{"formula": "3C-SiC", "case": "nitrogen-on-carbon substitution, defects of charge +1 at 1 × 10²⁰ cm⁻³, no scattering by free electrons or holes", "xc": "HSE06 (partly with r²SCAN force constants) + T-matrix and Boltzmann transport", "remark": "the same calculation in r2SCAN missed its lab check on dopants that give free carriers; the defect's scattering is probably a little low; the change in the bonds probably reaches beyond the atoms calculated", "κL at 200 K [W/mK]": 953, "κL at 400 K [W/mK]": 353, "κL at 600 K [W/mK]": 216}
{"formula": "C", "sg": "Fd-3m", "case": "sulfur on a lattice site, defects of charge +2 at 1 × 10²⁰ cm⁻³, no scattering by free electrons or holes", "xc": "HSE06 (partly with r²SCAN force constants) + T-matrix and Boltzmann transport", "remark": "the same calculation in r2SCAN missed its lab check on dopants that give free carriers; from a small supercell, whose images affect the defect strongly", "κL at 200 K [W/mK]": 2290, "κL at 400 K [W/mK]": 800, "κL at 600 K [W/mK]": 603}
{"formula": "corundum-type Ga2O3", "case": "arsenic-on-gallium substitution, direction-averaged, at a neutral defect density of 1e20 cm^-3", "xc": "PBEsol (partly with r²SCAN force constants) + T-matrix and Boltzmann transport", "remark": "the same calculation in r2SCAN missed its lab check; may not be converged in the phonon mesh", "κL at 200 K [W/mK]": 23.0, "κL at 400 K [W/mK]": 10.3, "κL at 600 K [W/mK]": 6.82}
{"formula": "GaP", "case": "arsenic-on-gallium substitution, defect conc. 1E20/cm³, charge 0", "xc": "r²SCAN + T-matrix and Boltzmann transport", "remark": "this method missed its lab check", "κL at 200 K [W/mK]": 37.8, "κL at 400 K [W/mK]": 21.8, "κL at 600 K [W/mK]": 15.8}
{"formula": "sapphire (Al2O3)", "case": "arsenic-on-oxygen substitution, -1 charge state, 1 × 10²⁰ defects per cm³, excluding scattering by free carriers, isotropic average", "xc": "PBEsol (partly with r²SCAN force constants) + T-matrix and Boltzmann transport", "remark": "the same calculation in r2SCAN missed its lab check on dopants that give free carriers; the defect's scattering is probably a little low", "κL at 200 K [W/mK]": 36.3, "κL at 400 K [W/mK]": 18.3, "κL at 600 K [W/mK]": 12.9}
{"formula": "GaInZnO4", "sg": "R3m", "case": "interstitial lithium atom, ordered structure, charge state +1, phonon-carrier scattering neglected, defect concentration 1×10²⁰ cm⁻³, directionally averaged", "xc": "PBEsol (partly with r²SCAN force constants) + T-matrix and Boltzmann transport", "remark": "the same calculation in r2SCAN missed its lab check on dopants that give free carriers; the defect's scattering is probably a little low; the real, disordered material conducts heat much less well", "κL at 200 K [W/mK]": 33.8, "κL at 400 K [W/mK]": 14.7, "κL at 600 K [W/mK]": 9.38}
{"formula": "wurtzite AlN", "sg": "P63mc", "case": "Ga on Al's site, neutral, 1e20 defects/cm³, averaged over directions", "xc": "PBEsol (partly with r²SCAN force constants) + T-matrix and Boltzmann transport", "remark": "the same calculation in r2SCAN missed its lab check", "κL at 200 K [W/mK]": 255, "κL at 400 K [W/mK]": 128, "κL at 600 K [W/mK]": 87.1}
{"formula": "zinc-blende Ge0.5Si0.5", "case": "magnesium-on-germanium substitution, 1×10²⁰ neutral defects per cm³, each with 2 unpaired electrons, host modeled as ordered", "xc": "HSE06 (partly with r²SCAN force constants) + T-matrix and Boltzmann transport", "remark": "the same calculation in r2SCAN missed its lab check; leaves out scattering by the defect's spin or reorientation; the change in the bonds probably reaches beyond the atoms calculated; rough, as its electronic state depends on the k-points; the real, disordered material conducts heat much less well", "κL at 200 K [W/mK]": 61.2, "κL at 400 K [W/mK]": 37.3, "κL at 600 K [W/mK]": 28.6}